Computed values

cubic BAs (space group F-43m), interstitial H, net spin 1 μB at charge 0 and 0 μB at charge -1, in a metastable form at charge -1 / r2SCAN (remark: such values missed their lab check) / 0 K emission peak width (FWHM) for capture of a VBM hole by the -1 charge state: 0.14 eV
added Li atom in a-Ni₅₅W₄₅, geometry-optimized from the largest cavities, site average / PBEsol on r²SCAN geometries (remark: the same calculation in r2SCAN missed its lab check; a learned potential made the glass; other atoms move most in some hops; some hops end in hardly any well; single hops understate the barrier to diffusion) / smallest single-jump activation barrier: 1.68 eV
Mo deposition on an Mo(321) substrate by thermal ALD with sequential exposures to Mo(CO)₆ and then H₂, doses: 10 Pa for 2 s then 100 Pa for 10 s, with 5 s purges / a mean-field microkinetic model on optB88-vdW//rev-vdW-DF2 (worse than guessing on published processes) (remark: this model missed its lab check; every site acts as a step edge in the model; the model has no sink for the precursor's carbon, so any that stays limits growth; saturation is unsure, as dense layers rebuild the surface; self-limited growth, with solid C favoured; the precursor alone deposits more if its residues can form a compound; growth that counts as self-limited may still rise with the dose) / net Mo atom uptake per ALD cycle at 200 °C: 23 atoms/nm²
a-InGaZnO (In:Ga:Zn = 4:1:1), In atom (with a share of the trapped electrons; neighbours O at 2.17, 2.18, 2.20 and 2.26 Å; H at 2.12 Å; nearest metal In at 2.69 Å; 1.79 Å from the defect) at an O vacancy holding one H (charge -1; as H on metal; the missing O was bonded to 4 In; nearest metals In at 1.8 Å, In at 2.1 Å, In at 2.5 Å, In at 2.5 Å and Ga at 3.4 Å) / r2SCAN (remark: a learned potential made the glass; it may ionize in a larger cell; metals trap two of the electrons, and in HSE06 such forms are almost never as stable as charge +1) / defect-induced increase in the s-electron population of the atom's sphere: 0.09
Ru(10-10) with 1.1 Cl per nm² on its terrace, etch step *RuCl + *Cl → RuCl2(g) (the Ru is an adatom, and takes Cl from the terrace), 0.92 nm² cell / r²SCAN+rVV10 (remark: not checked against measurements; r2SCAN+rVV10's magnetism here may be an artefact; the saddle may be that of another motion) / activation energy: 0.45 eV / reverse reaction barrier with the products still adsorbed: 0.16 eV
wet-etch reaction in which aqueous F⁻ breaks the Si-Si bond of silicon modeled as a SiH(SiH₃)₂-SiH₃ cluster, no added explicit water, 1 mol L⁻¹ etchant, associative reaction path / LC-ωPBE-D3(BJ)/SMD//B3LYP-D4 (remark: this method missed its lab check; rough, as its top isn't a saddle; with so few waters the barrier may be far off) / Gibbs free energy barrier at 25 °C (largest rise from the reactants or any preceding minimum): 77.5 kJ mol⁻¹ / log10(k_Eyring/s⁻¹) per bond at 25 °C with 1 mol/L etchant: -0.8
4H-silicon carbide (space group P6₃mc), Ruᵢ, 4H polytype, charge +1, spin 1/2, about Cs symmetry, nucleus: Ru with 6 Si at 2.14 to 2.63 Å and 6 C at 2.19 to 2.35 Å, part of the defect and with the most spin / PBEsol on HSE06 geometries (remark: not checked against measurements) / ¹⁰¹Ru NQCC (eQV_zz/h): -69.5 MHz
bare GaAs(110) surface, O atom (bonded to Ru, and to Ga of the surface; one of 2 alike) of intact adsorbed RuO4, adsorbed at an areal density of 0.74/nm² / r²SCAN on r²SCAN+rVV10 geometries (remark: partly dissociated, with a bond stretched by over 18%; a bond of the surface opens) / Q_Bader of O (ground state): -0.98 e / final-state partial charge on O from Bader analysis, including the charge of the core hole: -0.68 e / adsorbate's uptake of Bader electrons in response to core ionisation (overstates the charge transfer): 0.57